| crystal | space group | method | remark | direct absorption onset at α = 1 μm⁻¹ [eV] | theoretical absorption onset energy minus bandgap [eV] | direct absorption onset at α = 10 μm⁻¹ [eV] | linear absorption coefficient (direct transitions, 589 nm) [per μm] | limiting efficiency of a 0.5-micrometre-thick solar cell based on the direct absorption spectrum [%] |
|---|---|---|---|---|---|---|---|---|
| UB2O6 (uranyl metaborate) | #15 | r2SCAN shifted to the HSE06 gap with spin–orbit coupling | - | 4.48 | 0.07 | 5.23 | 0.00 | 0.0 |
| PaSn2Br8 | #12 | r2SCAN+rVV10 shifted to the HSE06 gap | - | 4.19 | 1.24 | 5.12 | 0.00 | 0.5 |
| H2SO4 (sulfuric acid) | #15 | r2SCAN+rVV10 shifted to the HSE06 gap | - | 9.43 | 1.06 | 10.16 | 0.00 | 0.0 |
| double perovskite Ca2FeSbO6 | - | r2SCAN+U shifted to the HSE06 gap | - | 3.86 | 0.36 | 4.07 | 0.00 | 0.2 |
| LiCuMgS2 | Pccm | r2SCAN shifted to the HSE06 gap | - | 3.65 | 0.45 | 4.41 | 0.00 | 0.8 |
| La4Zr3O12 | P-1 | r2SCAN shifted to the HSE06 gap | - | 5.69 | 0.22 | 6.04 | 0.00 | 0.0 |
| RbLiSnO2 | #12 | r2SCAN+rVV10 shifted to the HSE06 gap | - | 3.34 | 0.47 | 3.48 | 0.00 | 1.7 |
| Li2PoO3 | Cmme | r2SCAN+rVV10 shifted to the HSE06 gap | - | 4.41 | 0.48 | 5.04 | 0.00 | 0.0 |
| K5HF4 | #166 | r2SCAN shifted to the HSE06 gap | - | 5.82 | 1.17 | 5.99 | 0.00 | 0.0 |
| C7H5N3O6 | P-1 | r2SCAN+rVV10 shifted to the HSE06 gap | - | 3.90 | 0.04 | 3.98 | 0.00 | 0.1 |
| C13H20Br2O5 | #1 | r2SCAN+rVV10 shifted to the HSE06 gap | - | 5.81 | 0.08 | 6.26 | 0.00 | 0.0 |
| Ca3Co4O9 | #1 | r2SCAN+U shifted to the HSE06 gap | - | 2.98 | 0.06 | 3.55 | 0.00 | 4.8 |
| K2Hg(BrO3)2(NO3)2 | #58 | r2SCAN shifted to the HSE06 gap | - | 5.08 | 0.88 | 5.74 | 0.00 | 0.0 |
| CsIn(HPO4)2 | #14 | r2SCAN shifted to the HSE06 gap | - | 6.95 | 0.79 | 7.60 | 0.00 | 0.0 |
| NaTlAl2Cl8 | #148 | r2SCAN shifted to the HSE06 gap with spin–orbit coupling | - | 5.94 | 0.00 | 5.94 | 0.00 | 0.0 |
| RbPbScCl6 | #163 | r2SCAN+rVV10 shifted to the HSE06 gap | - | 5.04 | 0.01 | 5.04 | 0.00 | 0.0 |
| Ga4SnO7 | #31 | r2SCAN shifted to the HSE06 gap | - | 4.25 | 0.35 | 4.51 | 0.00 | 0.0 |
| Lu2Ge2O7 (lutetium pyrogermanate) | #2 | r2SCAN shifted to the HSE06 gap | - | 5.63 | 0.17 | 6.52 | 0.00 | 0.0 |
| MnSc2TiO6 | P21/c | r2SCAN+U shifted to the HSE06 gap | - | 3.04 | 0.04 | 3.14 | 0.00 | 3.8 |
| TlP3O9 | Cc | r2SCAN shifted to the HSE06 gap | - | 4.99 | 0.19 | 5.44 | 0.00 | 0.0 |
| K2ZrWN4 | I-4 | r2SCAN shifted to the HSE06 gap | - | 3.56 | 0.05 | 3.76 | 0.00 | 1.0 |
| C10H10Cl2N2O2 | #4 | r2SCAN+rVV10 shifted to the HSE06 gap | - | 3.13 | 0.00 | 3.13 | 0.00 | 3.1 |
| RaPbCl4 | #123 | r2SCAN+rVV10 shifted to the HSE06 gap | - | 4.71 | 0.49 | 5.79 | 0.00 | 0.0 |
| Tl2ThBr4Cl2 | #12 | r2SCAN shifted to the HSE06 gap with spin–orbit coupling | - | 4.16 | 0.13 | 4.63 | 0.00 | 0.0 |
| Li2MnCl4 | #74 | r2SCAN+U shifted to the HSE06 gap | - | 5.97 | 0.85 | 6.81 | 0.00 | 0.0 |
| CaAcAlS4 | #11 | r2SCAN shifted to the HSE06 gap | - | 3.98 | 1.21 | 4.47 | 0.00 | 0.4 |
| MgCrP2O7 | P-1 | r2SCAN+U shifted to the HSE06 gap | - | 5.08 | 0.68 | 6.73 | 0.00 | 0.0 |
| BaGeO3 (barium germanate) | #2 | r2SCAN shifted to the HSE06 gap | - | 5.52 | 0.28 | 6.41 | 0.00 | 0.0 |
| C15H12CrN2O2S2 | #2 | r2SCAN+rVV10 shifted to the HSE06 gap | - | 3.15 | 0.10 | 3.43 | 0.00 | 2.8 |
| Sr2CoO3Cl | #11 | r2SCAN+U shifted to the HSE06 gap | - | 2.92 | 0.04 | 2.98 | 0.00 | 5.5 |
| RbK2AgF6 | #14 | r2SCAN shifted to the HSE06 gap | - | 4.06 | 1.15 | 4.52 | 0.00 | 0.0 |
| Sm(HSeO3)(SeO3)·2H2O | #19 | r2SCAN+rVV10 shifted to the HSE06 gap | 4f levels left out | 6.08 | 0.08 | 6.33 | 0.00 | 0.0 |